Calculated properties

When the carbon interstitial in monoclinic zirconium oxide (charge +3, spin 1/2, about C1 symmetry, nucleus: Zr with 7 O at 2.02 to 2.37 Å, 4.56 Å from the atom with the most spin) is calculated with PBEsol on HSE06 geometries (remark: this charge is never the stable one; the isotropic part is numerically unsure by about 3 MHz; the isotropic part lacks core polarization), the ⁹¹Zr Fermi contact term A_iso is -9.37 MHz.

When an oxygen divacancy in HfZrO4 (hafnium zirconate) (Pc, No. 7) (polar orthorhombic phase, Hf and Zr in alternate (001) planes, charge +1, spin 1/2, on the O site with 1 Hf and 2 Zr at a mean 2.11 Å and the O site with 2 Hf and 2 Zr at a mean 2.19 Å, about C1 symmetry, nucleus: Zr with 6 O at 2.10 to 2.21 Å, with the most spin) is calculated with HSE06 hybrid DFT (remark: the isotropic part is numerically unsure by about 3 MHz; the isotropic part lacks core polarization), the ⁹¹Zr Fermi contact term A_iso is -111 MHz.

When an oxygen vacancy defect in ZrSiO4 (zirconium(IV) silicate) (I41/amd, No. 141) (charge -1, spin 1/2, about Cs symmetry, nucleus: Zr with 7 O at 2.21 to 2.37 Å, with the most spin) is calculated with DD-PBE0 on HSE06 geometries (remark: hardly checked against measurements for such a metal; much of the isotropic part may be the PAW potential's error; the isotropic part is numerically unsure by about 3 MHz; the orbital term is left out, and may be large; the isotropic part lacks core polarization), the ⁹¹Zr Fermi contact term A_iso is 150 MHz.